Simulation summary

DFT-r2SCAN predicts that Zr10Si7 (space group P-31m) has a maximum ρλ over the transport axes of 46.2 ×10⁻¹⁶ Ω m². DFT-r2SCAN predicts that tetragonal Sc₆RuCu (space group I4/mmm, No. 139) has a maximum ρλ over the transport axes of 58.5 ×10⁻¹⁶ Ω m². DFT-r2SCAN gives monoclinic Eu₅Pd₂ (space group C2/c, No. 15) a maximum ρλ over the transport axes of 51.4 ×10⁻¹⁶ Ω m² and a transport spin polarisation of -29 %. DFT-r2SCAN gives tetragonal SrMg₆Ag₂ (space group P4/mmm, No. 123) a maximum ρλ over the transport axes of 18.0 ×10⁻¹⁶ Ω m². DFT-r2SCAN gives monoclinic FeCuZn₄ (space group C2/m, No. 12) a maximum ρλ over the transport axes of 15.4 ×10⁻¹⁶ Ω m². DFT-r2SCAN gives monoclinic Cu₃AsSe₂S₂ (space group C2, No. 5) a maximum ρλ over the transport axes of 112 ×10⁻¹⁶ Ω m². DFT-r2SCAN gives tetragonal La₂NiGa₇ (space group P4mm, No. 99) a maximum ρλ over the transport axes of 68.1 ×10⁻¹⁶ Ω m². DFT-r2SCAN predicts that tetragonal TaIr₄Al₅ (space group P4/mmm, No. 123) has a maximum ρλ over the transport axes of 26.5 ×10⁻¹⁶ Ω m². DFT-r2SCAN gives CrRhAs2 (space group Pmn21) a maximum ρλ over the transport axes of 27.5 ×10⁻¹⁶ Ω m² and a transport spin polarisation of -12 %. DFT-r2SCAN predicts that rhombohedral BaMgPdGa (space group R3m, No. 160) has a maximum ρλ over the transport axes of 39.4 ×10⁻¹⁶ Ω m². DFT-r2SCAN gives orthorhombic V₆WMo₂ (space group Fmmm, No. 69) a maximum ρλ over the transport axes of 6.99 ×10⁻¹⁶ Ω m². DFT-r2SCAN gives hexagonal CoGe (space group P6₃/mmc, No. 194) a maximum ρλ over the transport axes of 13.3 ×10⁻¹⁶ Ω m². DFT-r2SCAN gives monoclinic La₃IrGa (space group C2/m, No. 12) a maximum ρλ over the transport axes of 33.0 ×10⁻¹⁶ Ω m² and a transport spin polarisation of 1 %. r2SCAN+rVV10 gives Y3ZrBi5 (space group P63/mcm) a maximum ρλ over the transport axes of 53.8 ×10⁻¹⁶ Ω m². DFT-r2SCAN gives tetragonal TaNi₁₄Cu (space group P4/mmm, No. 123) a maximum ρλ over the transport axes of 13.6 ×10⁻¹⁶ Ω m² and a transport spin polarisation of 39 %. r2SCAN+rVV10 gives tetragonal NaLa₄Se₅ (space group I4/m, No. 87) a maximum ρλ over the transport axes of 29.2 ×10⁻¹⁶ Ω m². DFT-r2SCAN gives tetragonal LaMnAgGe₂ (space group I4̄m2, No. 119) a maximum ρλ over the transport axes of 27.1 ×10⁻¹⁶ Ω m² and a transport spin polarisation of 42 %. DFT-r2SCAN gives tetragonal Ca₅AgAu₄ (space group P4/mmm, No. 123) a maximum ρλ over the transport axes of 10.1 ×10⁻¹⁶ Ω m². DFT-r2SCAN gives tetragonal Ca₅Ag₄Sn (space group P4/mmm, No. 123) a maximum ρλ over the transport axes of 28.1 ×10⁻¹⁶ Ω m². DFT-r2SCAN predicts that hexagonal Nb₄AlC₂S (space group P6̄m2, No. 187) has a maximum ρλ over the transport axes of 87.6 ×10⁻¹⁶ Ω m². DFT-r2SCAN gives Sc2Cr2Ge2C (space group C2/m) a maximum ρλ over the transport axes of 61.6 ×10⁻¹⁶ Ω m². DFT-r2SCAN gives hexagonal CeCrGe₃ (space group P6₃/mmc, No. 194) a maximum ρλ over the transport axes of 94.9 ×10⁻¹⁶ Ω m². r2SCAN+rVV10 predicts that monoclinic MnAuTe₂ (space group P2₁/m, No. 11) has a maximum ρλ over the transport axes of 963 ×10⁻¹⁶ Ω m². DFT-r2SCAN gives rhombohedral CaGe₃ (space group R3̄m, No. 166) a maximum ρλ over the transport axes of 20.9 ×10⁻¹⁶ Ω m².